With MACE-MPA-0 (machine-learned potential), we obtain for substitutional Ga on the Ge site (Ga_Ge) in Ge2As2Te5 (P-3m1, trigonal) (on 1 of 8 sublattice sites) (remark: doubtful: it includes the strain energy of another functional's geometry) a substitution energy of -0.2 eV.
Calculations on a neutral Si vacancy (V_Si) (site 6 of 7) in W3MoGeSi7 (Pm, monoclinic) (24 atoms per supercell, pure elements as reference) with rev-vdW-DF2 (remark: doubtful: it includes the strain energy of another functional's geometry) yield a formation enthalpy of 2.7 eV.
Calculations on a (11-20) slab of delafossite LaCuO2 (5.7 Å thick film) with PET-MAD-S 1.6 (machine-learned potential) yield a specific surface energy of 0.9 J/m^2.
With PBEsol, we obtain for HfZrTi2O8 (Imm2, orthorhombic) a formation energy from the elements of -3.3 eV/atom.
Calculations on SiGeO4 (P21/c) with PBE yield a density of 5.526 g/cm^3, an average distance from each atom to its closest neighbor of 1.829 Å, a lattice parameter a of 4.633 Å, a cell parameter along the b axis of 4.612 Å, a unit-cell edge length c of 4.636 Å and a conventional-cell β of 92.31 deg.
Calculations on neutral W on the Nb site (W_Nb) in NbWS3Te (P3m1, trigonal) (24 atoms per supercell, pure elements as reference) with rev-vdW-DF2 (remark: doubtful: it includes the strain energy of another functional's geometry) yield a formation enthalpy of 0.9 eV.
With LDA, we obtain for the (11-20) surface of MgCdZn2O4 (P3m1) (5.0 Å film) an IP of 5.7 eV.
Calculations on substitutional B on the Sn site (B_Sn) in Mg2SnGeO6 (R3, rhombohedral) (on 1 of 4 sublattice sites) with LAK (remark: doubtful: it includes the strain energy of another functional's geometry) yield a substitution energy of 3.8 eV.
Calculations on Sn3GeSi4C8 (R3m, rhombohedral) with PBEsol+D3 yield an effective mass of electrons of 0.31 m₀.
Calculations on substitutional Sn on the Al site (Sn_Al) (site 2 of 4) in InAl2Sb3 (P1, triclinic) (on 1 of 8 sublattice sites) with PBE (remark: doubtful) yield a substitution energy of 0.8 eV.
With LDA, we obtain for Na2ReI6 (R-3) (remark: doubtful: it includes the strain energy of another functional's geometry) a formation energy from the elements of -0.8 eV/atom.
Calculations on Ge substituting for Al (site 1 of 2) in GaAl4P5 (Cm) (1 in 12) with r2SCAN yield a substitution energy of 2.4 eV.